We ran r2SCAN with half a core hole on an O atom (neighbours Ga at 1.85 Å (which has 4 O), Zn at 1.87 Å (3 O), Zn at 1.97 Å (4 O)) in amorphous InGaZnO4 of low density (5.53 g/cm³) (defect-free, quenched sample 3, 1 eV broadening, energy scale calibrated to ZnO's measured peak) (remark: not checked against measurements; a learned potential made the glass) and found that its cross section at the 1st of 3 maxima in the O K-edge NEXAFS spectrum is 1.23 Mb, its X-ray absorption cross-section σ at the 2nd of 3 O K-edge peaks is 0.85 Mb and its σ<sub>abs</sub> at the 3rd of 3 O K-edge peaks is 0.65 Mb.